Crystal	Symmetry	Theory	Result
rhombohedral In5B2PSb6	R3m	DFT (PBEsol)	volume 28.2 Å³/atom
Ba2SnGe	Amm2	MACE-MPA-0 (machine-learned potential)	bulk modulus 33 GPa
Li2MgBrCl3	Amm2	BLYP	calculated band gap 5.14 eV
rhombohedral InY3O6	R3	HSE06 hybrid DFT	highest zone-centre vibration of the computed cell 596.2 cm⁻¹; energy of mixing from In2O3 and Y2O3 in the R-3c structure 13.68 meV/atom